DFT results

Formula	Space group	Case	Functional	Calculated electronic band gap [eV]
tetragonal ordered GaP$_{0.2}$As$_{0.4}$Sb$_{0.4}$	I-4m2, no. 119	-	HSE	0.84
hexagonal Ba2 Cl2 P1 Tl1	P-6m2, no. 187	-2.25% uniaxial strain along [1-100], other dimensions held	GLLB-SC	1.99